{"compound": "(101) surface of α-cristobalite SiO2 with 4.9 Q³ silanols/nm²", "system": "band of the symmetric Ru-C stretch of CH bonded to two C and Ru (mixed with the skeletal bend at Ru bonded to seven C and O; one mode per cell) at the reacting site after the step O-H* + RuCpEt(CO)2 → O-Ru(C5H5)(CO)2* + C2H6, cell covering 1.6 square nanometres", "method": "r2SCAN+rVV10", "remark": "not checked against measurements; the product may have lower forms; less sure, as it couples to atoms that were held", "I_IR per cell (E ⊥ surface) [km/mol]": 2.3}